| Compound | Case | Functional | Remark | Result |
|---|---|---|---|---|
| a-In-Zn-O (cation ratio In:Zn = 2:1) | O atom (bonded to 4 In; 3.95 Å from the defect) at interstitial H (charge +1; as a hydroxyl; nearest metals Zn at 2.3 Å, In at 2.6 Å, In at 2.7 Å, In at 2.8 Å and In at 2.8 Å) | r²SCAN | such values missed their lab check; a learned potential made the glass | electric quadrupole coupling constant C_Q of the O-17 nucleus 2.83 MHz; EFG asymmetry parameter η 0.09 |
| InGaZnO₄ (amorphous, low density, 5.24 g/cm³) | O atom (bonded to 1 In and 2 Zn; 3.67 Å from the defect) at interstitial H (charge +1; as a hydroxyl; nearest metals Zn at 2.4 Å, Zn at 2.5 Å, In at 2.7 Å, Ga at 3.5 Å and In at 3.6 Å) | HSE06 on r2SCAN geometries | such values missed their lab check; a learned potential made the glass | electric quadrupole coupling constant C_Q of the O-17 nucleus 4.62 MHz |
| amorphous mixed oxide of indium, gallium and zinc in the atomic proportions 2:1:3 | O atom (bonded to 3 In and 1 Zn at 2.01 to 2.23 Å), pristine structure from quench run 1 | r2SCAN with semicore states | such values missed their lab check; a learned potential made the glass | electric quadrupole coupling constant C_Q of the O-17 nucleus -1.00 MHz |
| amorphous mixed oxide of indium, gallium and zinc in the atomic proportions 4:1:1 | O atom (bonded to 3 In and 1 Ga; 3.32 Å from the defect) at an O vacancy holding one H (charge -1; as H on metal; the missing O was bonded to 2 In and 2 Ga; nearest metals Ga at 1.8 Å, Ga at 2.2 Å, In at 2.3 Å, In at 2.3 Å and Ga at 3.4 Å) | HSE06 on r2SCAN geometries | such values missed their lab check; a learned potential made the glass; the structure isn't a minimum in HSE06; it may ionize in a larger cell; metals trap two of the electrons, and in HSE06 such forms are almost never as stable as charge +1 | electric quadrupole coupling constant C_Q of the O-17 nucleus -2.12 MHz |